Calculated properties

## pristine Ir(111), surface Ir atom (bonded to 9 Ir, and to Si of the adsorbate; level with the adsorbate-free surface's top heavy atom; one of 2 alike) beside the adsorbed product of the step SiH2Cl* → SiH2* + Cl* (earlier: SiH2Cl2 dissociates at its bond to Cl), at a coverage of 0.98/nm²
r2SCAN+rVV10 results
remark: one H had left the Si atom beforehand, which the equation doesn't show; the product may have lower forms
shortest bond length Ir-Ir: 2.65 Å
longest bond length Ir-Ir: 2.82 Å
bond length Ir-Si (to the adsorbate): 2.30 Å